Calculated properties

| Crystal | Space group | Case | Theory | Remark | Result |
|---|---|---|---|---|---|
| Ca3Pt2In3 | P-62m, no. 189 | (10-10) slab, d_slab = 19.1 Å | v2-sregTM | doubtful | DOS within ~0.2 eV of E_F 0.565 states/eV per atom |
| MgRuGa | I4mm | (110) surface, 9.0 Å film | MS1 | - | DOS within ~0.2 eV of E_F 0.585 states/eV per atom |
| Hf2RuSi2 | P4/mbm | (100) surface, 18.8 Å film | r2SCAN+SOC | - | DOS within ~0.2 eV of E_F 0.455 states/eV per atom |
| Rh3Cu | P-6m2, no. 187 | - | r2SCAN-L | - | DOS within ~0.2 eV of E_F 1.501 states/eV per atom; Fermi velocity averaged over the Fermi surface 3.090 10⁵ m/s |
| LaIrSn3 | I4mm, no. 107 | (100) slab, d_slab = 7.1 Å | DFT-PBEsol | - | DOS within ~0.2 eV of E_F 0.490 states/eV per atom |
| BaGaAl | P-6m2, no. 187 | (11-20) slab, d_slab = 8.9 Å | DFT-r2SCAN | doubtful | DOS within ~0.2 eV of E_F 0.510 states/eV per atom |
| RhPdAs | P4/nmm, no. 129 | - | DFT-PBEsol | - | DOS within ~0.2 eV of E_F 0.147 states/eV per atom |
| SrIrNiZn | - | (11-20) slab, thickness ~8 Å, Ru replacing the outermost Ir atoms | DFT-r2SCAN | - | DOS within ~0.2 eV of E_F 0.649 states/eV per atom; spin polarisation in the vicinity of the Fermi level -22.26 %; largest single-site spin moment (m_max) 1.173 Bohr magnetons |
| RuNi2Cu | R3m, no. 160 | (11-20) slab, d_slab = 6.4 Å | DFT-PBEsol | - | DOS within ~0.2 eV of E_F 1.399 states/eV per atom; spin polarisation in the vicinity of the Fermi level -28.63 %; largest single-site spin moment (m_max) 0.555 Bohr magnetons |
| Ti4NiGaN2 | P-6m2, no. 187 | (11-20) slab, d_slab = 4.4 Å | DFT-r2SCAN | - | DOS within ~0.2 eV of E_F 0.553 states/eV per atom |
| Zr2O | Pnnm | (010) surface, 8.5 Å film | r2SCAN+D3(BJ)-ATM | - | DOS within ~0.2 eV of E_F 1.116 states/eV per atom |
| Zr2TaSi2 | P4/mbm, no. 127 | - | TM | - | DOS within ~0.2 eV of E_F 0.413 states/eV per atom |
| ordered ZrIn0.5Al0.5 | P4/mmm, no. 123 | - | HISS | - | DOS within ~0.2 eV of E_F 0.511 states/eV per atom; Fermi velocity averaged over the Fermi surface 5.167 10⁵ m/s |
| ZrCu2Ga | P63/mmc, no. 194 | (10-10) slab, d_slab = 10.8 Å | SG4 | - | DOS within ~0.2 eV of E_F 0.485 states/eV per atom |
| SrRu2Ge2 | Fddd, no. 70 | - | rMS-RPBEl | - | DOS within ~0.2 eV of E_F 0.257 states/eV per atom |
| Au5Al | P-62m, no. 189 | - | HSE12s | doubtful: the k-mesh, or the interpolation on it, may be too coarse | DOS within ~0.2 eV of E_F 0.245 states/eV per atom |
| Pb2CdSnTe4 | P4mm, no. 99 | - | DFT-HSE06 | - | DOS within ~0.2 eV of E_F 0.041 states/eV per atom |
| AgAl3 | Pmmn | (010) surface, 6.0 Å film | mTASK | doubtful | DOS within ~0.2 eV of E_F 0.353 states/eV per atom |
| Ca3Rh | Pnma, no. 62 | (010) slab, d_slab = 9.3 Å | DFT-r2SCAN | - | DOS within ~0.2 eV of E_F 0.418 states/eV per atom |
| HfRhSi | - | (100) slab, ~13 Å thick | DFT (LDA) | - | DOS within ~0.2 eV of E_F 0.672 states/eV per atom |
| AuCu4 | I4/mmm, no. 139 | (110) slab, d_slab = 7.7 Å | OFR2 | - | DOS within ~0.2 eV of E_F 0.301 states/eV per atom |
| PrCu2Sn2 | P4/nmm | (100) surface, 4.4 Å film | PBEsol+SOC | - | DOS within ~0.2 eV of E_F 1.863 states/eV per atom; largest single-site spin moment (m_max) 2.073 Bohr magnetons; max. abs. orbital moment on a single atom 1.595 Bohr magnetons |
| LaPtGe2 | Cmcm | (001) surface, 6.6 Å film | HISS | - | DOS within ~0.2 eV of E_F 0.560 states/eV per atom |
| YPt2Cu | I4/mmm, no. 139 | (100) slab, d_slab = 6.1 Å | DFT-HSE06 | doubtful | DOS within ~0.2 eV of E_F 0.347 states/eV per atom |
| InB2P2As | P3m1, no. 156 | - | DFT-r2SCAN | - | DOS within ~0.2 eV of E_F 0.107 states/eV per atom |
| Ta3Mo2Rh | P4/mmm, no. 123 | (101) slab, d_slab = 9.1 Å | MGGAC | - | DOS within ~0.2 eV of E_F 0.761 states/eV per atom |
| Sc6ZnBi2 | P-62m, no. 189 | - | DFT (LDA) | - | DOS within ~0.2 eV of E_F 1.616 states/eV per atom |
| MgSc6Ir5 | Immm, no. 71 | (001) slab, d_slab = 20.6 Å | DFT-HSE06 | - | DOS within ~0.2 eV of E_F 0.414 states/eV per atom |
| Y2IrNi | P21/m, no. 11 | - | DFT-HSE06 | - | DOS within ~0.2 eV of E_F 0.421 states/eV per atom |
| ZrAuCu | P-6m2 | (11-20) surface, 13.4 Å film | HISS | - | DOS within ~0.2 eV of E_F 0.587 states/eV per atom |
| MgLaAu4Zn2 | R-3m, no. 166 | - | DFT-r2SCAN | - | DOS within ~0.2 eV of E_F 0.404 states/eV per atom |
| La6AuAg2 | P-3m1, no. 164 | (10-11) slab, d_slab = 8.5 Å | DFT (LDA) | - | DOS within ~0.2 eV of E_F 1.394 states/eV per atom |